rVV10 gives tetragonal V₃Te₂ [I4/mmm] (remark: without LO-TO splitting) a maximum zone-center phonon frequency (no LO-TO splitting) of 323 1/cm.
PBEsol predicts that triclinic VNbZr₂N₄ [P1] has a mean atomic volume of 10.8 Å^3/atom.